r²SCAN+rVV10 run on BaBi2O4 (R-3m, no. 166), two-dimensional structure, 1L nanosheet finished: calculated electronic band gap = 3.23 eV
HSE12s run on LaRu2NiGa4 (R-3m), (10-10) surface, 3.6 Å film finished: calculated electronic band gap = 0.00 eV
r²SCAN run on Sc5SnBi4 (I4/m, no. 87), (110) facet, 19.8 Å thick finished: calculated electronic band gap = 0.00 eV
HSE run on TaCo4Al3 (I4/mmm, no. 139), (100) facet, 10.2 Å thick finished: calculated electronic band gap = 0.00 eV